Computed values

formula & symmetry & method & remark & result \\
\hline
Ba$_2$RaSb$_2$ & Pnma & r²SCAN+rVV10 & the crystal is unstable & energy needed to release solid antimony 2.08 eV per Sb atom \\
Zn$_2$BaSb$_2$ & Pnma & r²SCAN+rVV10 & - & energy needed to release solid antimony 0.54 eV per Sb atom \\
MgAgAs-type NiLuSb & - & r2SCAN meta-GGA & - & energy needed to release solid antimony 1.93 eV per Sb atom; first-step mass loss due to Sb release 17.1 % \\